r2SCAN+D3(BJ) predicts that the V_In[0] defect (site 1 of 7) in In7NAs6 (R3m, rhombohedral) (42-atom host supercell) (remark: doubtful) has a net spin moment of the cell of 1.007 μB.

SOGGA predicts that Br substituting for Se (site 1 of 2) in Li2BaSiSSe3 (Cm) (1 in 12) has a net spin moment of the cell of 0.997 μB and a largest spin moment on one atom of 0.232 μB.

DFT-PBEsol predicts that the Cu_Zn defect (site 1 of 2) in zinc germanate (Zn2GeO4) (R-3, rhombohedral) (site fraction 1/12) has a net spin moment of the cell of 1 μB and a largest spin moment on one atom of 0.606 μB.

vdW-DF-C09 gives the Fe_Sn defect (site 2 of 4) in HfSn4S2Se8 (P3m1, trigonal) (site fraction 1/12) a net spin moment of the cell of 1.988 μB and a largest spin moment on one atom of 1.940 μB.

OFR2 gives the Sn_Se defect in tiemannite (mercury selenide) (6.25% Sn-doped) (remark: doubtful: the moment doesn't fit the electron count, so bands are partly filled on this k-mesh) a net spin moment of the cell of 0.961 μB and a largest spin moment on one atom of 0.148 μB.

DFT-r2SCAN gives the Si_Bi defect in MnBiSe2I (C2/m, monoclinic) (25% Si-doped) (remark: not the ground state) a net spin moment of the cell of 19 μB and a largest spin moment on one atom of 4.588 μB.

HLE17 gives the V_O[0] defect (site 4 of 4) in YTiSi2O7 (C2, monoclinic) (33-atom host supercell) a net spin moment of the cell of 3 μB and a largest spin moment on one atom of 0.973 μB.

DFT-PBEsol predicts that Ti substituting for Cu in stannite Cu2ZnGeS4 (I-42m) (1 in 10) (remark: doubtful) has a net spin moment of the cell of 0.496 μB and a largest spin moment on one atom of 0.118 μB.

DFT (LDA) gives the Vac_Al[0] defect in VAl2Cl8 (C2/c, monoclinic) (44-atom host supercell) a net spin moment of the cell of 9 μB and a largest spin moment on one atom of 2.632 μB.

r2SCAN+rVV10 predicts that the Ti_Bi defect in Zn2BiVO6 (P-1, triclinic) (site fraction 1/4) has a net spin moment of the cell of 1 μB and a largest spin moment on one atom of 0.696 μB.

DFT-r2SCAN gives C substituting for N (next to 1 Ga and 3 In) in InGaN2 (R3m) (1 in 14) a net spin moment of the cell of 1 μB and a largest spin moment on one atom of 0.237 μB.

DFT-PBEsol predicts that the V_Al[0] defect (site 1 of 7) in GaAl7N7As (Pm, monoclinic) (32-atom host supercell) (remark: doubtful: the moment doesn't fit the electron count, so bands are partly filled on this k-mesh) has a net spin moment of the cell of 1.501 μB and a largest spin moment on one atom of 0.341 μB.

r2SCAN+D3(BJ)-ATM predicts that the Ge_N defect in Zr2N2Se (P63/mmc, hexagonal) (site fraction 1/16) has a net spin moment of the cell of 1 μB and a largest spin moment on one atom of 0.189 μB.

DFT (LDA) predicts that the V_Sb[0] defect (site 1 of 5) in Ga6PSb5 (P3m1, trigonal) (36-atom host supercell) (remark: doubtful) has a net spin moment of the cell of 0.000 μB and a largest spin moment on one atom of 0.000 μB.

TM gives the V_Zn[0] defect in MgZn3Se4 (P-43m, cubic) (32-atom host supercell) (remark: doubtful: the moment doesn't fit the electron count, so bands are partly filled on this k-mesh) a net spin moment of the cell of 0.885 μB and a largest spin moment on one atom of 0.103 μB.

r2SCAN+rVV10 gives the V_Tl[0] defect (site 2 of 2) in CsRbTl2I4 (P2/m, monoclinic) (32-atom host supercell) a net spin moment of the cell of 1 μB and a largest spin moment on one atom of 0.104 μB.